Calculations on the homogeneous gas-phase protolytic reaction between TiI4 and CH3SH producing Ti(CH3S)I3 and HI with CCSD(T)//ωB97X-D3(BJ) (remark: the same calculation in ωB97M-V missed its lab check on activation energies; its basis overbinds saddles with such heavy atoms, so the barrier is probably too low) yield a ΔH‡ (298 K, singlet path, vs. separated reactants) of 76.1 kJ mol⁻¹.
With binary-encounter-Bethe (BEB) theory on Hartree-Fock orbitals with an ωB97M-V threshold, we obtain for gaseous SbMe2(NiPr2) (name: (diisopropylamido)dimethylantimony) (remark: not checked against measurements) an electron-impact ionisation rate coefficient for Maxwellian electrons at kT = 2 eV of 1.1e-15 m³/s, an electron-impact ionisation rate coefficient for Maxwellian electrons at kT = 3 eV of 7.2e-15 m³/s, an electron-impact ionisation rate coefficient for Maxwellian electrons at kT = 5 eV of 4.1e-14 m³/s and an electron-impact ionisation rate coefficient for Maxwellian electrons at kT = 10 eV of 2e-13 m³/s.